| Compound | Case | Method | Remark | DOS within ~0.2 eV of EF [states/eV per atom] |
|---|---|---|---|---|
| B2 CuZr | under biaxial strain of +3% in the (111) plane | PBE | doubtful | 1.218 |